DFT results

Crystal & Space group & System & Method & Remark & Result \\
\hline
rhombohedral NaBaH3 & No. 167 & - & r²SCAN & - & enthalpy of formation -0.47 eV/atom \\
Zr2CBi2 & P-3m1 & - & r²SCAN & - & enthalpy of formation -0.66 eV/atom \\
orthorhombic LaGe (lanthanum monogermanide) & No. 63 & ISPIN = 1 & r2SCAN+rVV10 & - & mass density 6.56 g/cm^3; cohesive energy (E_coh) 5.08 eV/atom; density of states at the Fermi energy 0.832 per eV per atom \\
tetragonal OsAl & No. 129 & - & GGA-PBE & - & volume per atom 14.2 A^3/atom \\
GaAl3O6 & R3 & (01-12) surface & r²SCAN & - & γ_surf 1.85 J m⁻² \\
cubic YHO & F-43m & - & r2SCAN+D4 & - & volume per atom 12.2 A^3/atom \\
elpasolite cesium sodium scandium chloride & - & - & r2SCAN+rVV10 & - & volume per atom 28.1 A^3/atom \\
(10-11) hexagonal Ba2Pt surface & No. 194 & - & GGA-PBE & perhaps lowered by a distortion & γ_surf 0.13 J m⁻² \\
NV⁻ center in 3C-SiC with C at a side site under (+2, +2, 0)% strain & - & - & VASP (PBE) & - & axial zero-field splitting (ZFS) constant D 1360 MHz; E (ZFS) 527 MHz; isotropic ¹³C hyperfine coupling constant A_iso at C1 40.3 MHz \\
tetragonal LaSnTe3 & No. 129 & - & r2SCAN+rVV10 & - & magnetic moment per atom 0.00 μ_B/atom \\
rhombohedral KYS2 & No. 166 & point defect P_S & r2SCAN+rVV10, against HSE06's band edges & - & donor energy level below the bottom of the conduction band 2.50 eV; acceptor ionisation energy (E_A − E_V) 1.34 eV; ionisation energy of the defect's deepest level with respect to the closer band edge 1.34 eV \\
RbBaPt4 & F-43m & (110) surface & r2SCAN+rVV10 & - & work function φ 2.96 eV \\
orthorhombic LuFeB4 & No. 55 & - & r²SCAN & - & volume per atom 9.2 A^3/atom \\
trigonal ZrSnS4 & No. 164 & - & r2SCAN+rVV10 & - & mass density 4.09 g/cm^3; E_hull (compound itself excluded from the hull) 0 meV atom⁻¹; cohesive energy (E_coh) 4.78 eV/atom \\
tetragonal LaNiGe3 & No. 107 & - & r²SCAN & - & magnetic moment per atom 0.00 μ_B/atom \\
Sn in Al15Ga33N48 at +2% strain & - & - & VASP (PBEsol, Makov-Payne) & - & (+/−) level depth -0.739 eV; defect correlation energy U 1.55 eV \\
(012) orthorhombic HfCoP surface & No. 62 & - & PET-MAD, on structures that it relaxed and DFT didn't & on (012), nearest to Co & dissociative adsorption energy of N2 with fragments on neighboring sites, relaxed and evaluated with a machine-learned potential -3.56 eV \\
Si(111) surface with 2/3 ML Br and 1/3 ML NC & - & - & GGA-PBEsol & - & grafting energy -0.549 eV per site \\
(010) triclinic In3SnBr5 surface & No. 2 & - & r2SCAN+rVV10 & - & γ_surf 0.19 J m⁻² \\
Na2ScO2F & P-3m1 & - & G0W0@r2SCAN & - & smallest direct quasiparticle gap from G0W0 on top of r2SCAN 7.56 eV; direct QP gap minus fundamental QP gap (G_0W_0 from r2SCAN) 0.26 eV \\
orthorhombic Ba3Al2Si2 & No. 71 & - & GGA-PBE & - & mass density 3.93 g/cm^3; cohesive energy (E_coh) 3.47 eV/atom; density of states at the Fermi energy 0.49 per eV per atom \\
complex of scandium and an adjacent fourfold-coordinated vacancy in HfO2 with Δμ(O) set to −4.1 eV & - & - & VASP (PBEsol, Makov-Payne) & Fermi level 2 eV below the conduction edge & ΔE_form 1.87 eV \\
AlGaIn2As3P region 0.5 µm thick with a doping level of 1 × 10¹⁵ cm⁻³ & - & - & VASP (mBJ) & - & BV 24.4 V; log10 of the tunneling current at the breakdown voltage -11.2 A/cm²; impact ionisation threshold for electrons 2.91 eV; drift velocity of electrons at breakdown 0.468 10⁷ cm/s \\
boron compound B(C(F)(F)C(F)(F)F)FCl at 150°C & - & - & B3LYP-D3(BJ) energies with OrbMol vibrations in transition-state theory & - & log10 of the oxide selectivity -3.12 \\
hexagonal CaCuSb & No. 194 & - & GGA-PBE & - & mass density 5.26 g/cm^3; E_hull (compound itself excluded from the hull) -64 meV atom⁻¹; cohesive energy (E_coh) 3.39 eV/atom; density of states at the Fermi energy 0.06 per eV per atom \\
In2PSb at +0.6% strain & - & - & VASP (mBJ) & - & log10 of the direct electron Auger coefficient C_n -27.31 cm⁶/s; log₁₀ C_hhe (direct) -27.05 cm⁶/s; lowest indirect valley (X or L) energy above the direct valley 0.529 eV \\
rhombohedral ordered PdAs1.5P0.5 & No. 148 & - & r²SCAN & - & volume per atom 17.6 A^3/atom \\
rhombohedral CsCd & No. 166 & - & r2SCAN+rVV10 & - & volume per atom 56.1 A^3/atom \\
Si: the Si(001) surface with 1 As, 2 B and 1 H added, structure 3719d0 & - & - & r²SCAN & - & energy relative to the starting structure -0.14 eV \\
+0.1%-strained GaSb & - & - & golden rule with model ε(q) on k·p from HSE with spin-orbit coupling, exact exchange interpolated by composition & - & log10 of the direct electron Auger coefficient C_n -30.76 cm⁶/s \\
rhombohedral TlSbF6 (thallium hexafluoroantimonate) & No. 148 & gap: G0W0 & the Bethe-Salpeter equation (on r2SCAN's bands, from G0W0's gap) & - & computed excitation energy of the lowest bright exciton (using the G0W0 quasiparticle gap) 6.59 eV \\
tetragonal Ca2GeB2O7 & No. 113 & - & r²SCAN & - & enthalpy of formation -2.79 eV/atom \\